Computed values

[vdW-DF-cx] Li4CaCdGe2 (lithium calcium cadmium germanide) in R-3m, In-on-Ca substitution, 1/4 substitution (remark: doubtful: it includes the strain energy of another functional's geometry): substitutional energy = 0.57 eV
[PBE+D3(BJ)] GaTe (gallium telluride), Sb-on-Te substitution in a sheet, 1/18 substitution (remark: doubtful: the moment doesn't fit the electron count, so bands are partly filled on this k-mesh): total magnetic moment per cell = 0.500 μ_B, maximum atom-resolved spin moment = 0.068 μ_B
[HSE] GeBi2Te4 in R-3m, 2D slab, 1 layer thick: calculated energy gap = 1.40 eV [measured: bulk GeBi2Te4 (R-3m): band gap = 0.23 eV]
[PBE+D3(BJ)] wurtzite AlN in P63mc (remark: doubtful: it includes the strain energy of another functional's geometry): ΔH_f = -1.50 eV/atom [measured: formation enthalpy = -318.4 kJ/mol (wurtzite, 300 K)]
[PBE+D3(BJ)] As2S3 in P21/c, sheet, 1 layer: cleaving energy = 0.37 J m-2
[MACE-MPA-0 (machine-learned potential)] PtPdGeSi(100) surface in Pmn21, slab thickness = 5.4 Å: surface energy σ = 1.21 J m-2
[r²SCAN+D3(BJ)] Hf2ZrSSe5 in Cm: G_VRH = 24.46 GPa, VRH Young's modulus = 59.37 GPa, highest phonon frequency at q = 0 for the cell used in the calculation = 293.8 1/cm, ΔE_mix vs. Cm Hf3SSe5 and Cm Zr3SSe5 = -0.867 meV per atom, isotropic Poisson ratio (VRH) = 0.214
[GGA-PBEsol] SnCSi6 in Pm: shear sound speed (polycrystalline) = 4.321 km/s, Debye temperature (elastic) = 536.8 K
[LDA] ZrTiSe4 in P2/m, sheet, 2 layers: cleaving energy = 0.28 J m-2
[revTPSS] YSc2InN4 (yttrium scandium indium nitride) in I-4m2, (100) face, slab thickness = 11.6 Å: ionisation energy = 3.64 eV
[GGA-PBE] HfZrCu2Si4 (hafnium zirconium copper silicide) in P4mm (remark: doubtful): DOS near E_F (about ±0.4 eV) = 0.347 states/eV per atom
[GGA-PBEsol] In2ScAlN4 (indium scandium aluminum nitride) in Pm: unit cell dimension a = 5.850 angstrom, length of lattice vector b = 3.380 angstrom, c = 5.923 angstrom, conventional unit-cell parameter β = 109.9 deg